{"compound": "MgPbBi2", "space_group": "P4/mmm", "method": "PBEsol", "D(E) averaged from about 0.4 eV below to about 0.4 eV above EF [states/eV per atom]": 0.523}
{"compound": "LaCd3", "space_group": "Fm-3m", "method": "HSE06", "D(E) averaged from about 0.4 eV below to about 0.4 eV above EF [states/eV per atom]": 0.336}
{"compound": "Zr2CuAs2", "space_group": "P63/mmc", "method": "AM05", "D(E) averaged from about 0.4 eV below to about 0.4 eV above EF [states/eV per atom]": 0.523}
{"compound": "Ta3Zn", "space_group": "Pm-3n", "method": "HSE06", "D(E) averaged from about 0.4 eV below to about 0.4 eV above EF [states/eV per atom]": 0.915}
{"compound": "OsRuAl4", "space_group": "Pmc21", "system": "1:1 superlattice", "method": "HSE12", "D(E) averaged from about 0.4 eV below to about 0.4 eV above EF [states/eV per atom]": 0.254}
{"compound": "TiTaMoCo", "space_group": "Imm2", "method": "PBEsol", "D(E) averaged from about 0.4 eV below to about 0.4 eV above EF [states/eV per atom]": 1.071, "spin polarisation of the electronic states near the Fermi level [%]": 3.36, "max. atomic spin moment ms [μB]": 0.331}
{"compound": "AlSe", "space_group": "Fm-3m", "method": "MS-B86bl", "D(E) averaged from about 0.4 eV below to about 0.4 eV above EF [states/eV per atom]": 0.407}
{"compound": "BaCaAg4Ge4", "space_group": "P4/mmm", "system": "1:1 superlattice", "method": "WC", "D(E) averaged from about 0.4 eV below to about 0.4 eV above EF [states/eV per atom]": 0.350}